- tetragonal CsScS4H4 (I-4): hybrid DFT (HSE06) calculated minimum direct band gap 4.78 eV
- rhombohedral BeLiPO4 (R3): hybrid DFT (HSE06) magnetic moment 0.00 μ_B/atom